Simulation summary

Calculations on O₄SiTi (F4̄3m, No. 216) (with the lattice vectors of GeSiO₄) with r2SCAN yield an effective mass of electrons of 3.10 mₑ.
With MACE-MPA-0 (machine-learned potential), we obtain for CuMg₂O₄Zn (P4mm, No. 99) an average volume per atom of 9.8 Å³/atom.
With PBEsol, we obtain for ordered InTe₀.₅S₀.₅ (Ima2, No. 46) (uniaxial [100] strain of -1%) an average volume per atom of 27.5 Å³/atom.
Calculations on Al₂HfO₆Pb (P4/mmm, No. 123) with PBE yield a bulk elastic modulus of 192 GPa.